Computed values

At the r2SCAN meta-GGA level, Sc₂AlN₃ in P3m1 (treated as non-magnetic) shows a calculated band gap of 0.00 eV.
At the r2SCAN+rVV10 level, CoRuWTe6 in C2/m shows a net magnetization of 0.00 μB per atom.
At the r2SCAN+rVV10 level, Zn₂In₂Se₅ in Pc shows a net magnetization of 0.00 μB per atom.
At the r2SCAN+rVV10 level, La₂ZnRhSe₆ in P-1 (treated as non-magnetic) shows an atomic volume of 22.7 Å^3/atom.
At the r2SCAN meta-GGA level, Ti₅Co₂Pd₁₃ in P4/m shows a rigidity modulus of 93 GPa and a modulus of elasticity of 240 GPa.
According to r2SCAN meta-GGA, RhO₂ in P-3m1 (remark: the magnetic order is undecided) has a net magnetization of 0.00 μB per atom.
According to r2SCAN meta-GGA, Sm₂MoMn₃Ge₄ in C222 has a bulk modulus B of 96 GPa.
At the r2SCAN meta-GGA level, K₂NiAs₂ in Cmcm shows a ΔHf of -0.54 eV per atom.
At the r2SCAN meta-GGA level, ErCrCoSi₂ in P4/nmm shows an atomic volume of 15.3 Å^3/atom.
According to r2SCAN+U, Li₄Cu₃NiO₇F in R3m has a ΔHf of -1.42 eV per atom.
At the r2SCAN meta-GGA level, YVCo₃ in P4/nmm shows a net magnetization of 0.94 μB per atom.
According to r2SCAN meta-GGA, Sr2Y2Al3TaO12 in Pc has a ΔHf of -3.42 eV per atom.
According to r2SCAN meta-GGA, TiMoPt₂ in Pmmm has a density of 14.64 g/cc, an energy relative to competing phases of 89 meV atom⁻¹, an E_coh of 6.07 eV per atom and a D(EF) of 0.62 per eV per atom.
According to r2SCAN meta-GGA, the (0001) surface plane of SrBeSi in P6₃/mmc has a specific surface energy of 1.18 J/m2.
According to r2SCAN+rVV10, Y₂NiSnSe₆ in Pmc2₁ has a ΔHf of -1.18 eV per atom.
According to r2SCAN meta-GGA, the (10-10) surface of GdCo in P63/mmc has a specific surface energy of 1.20 J/m2.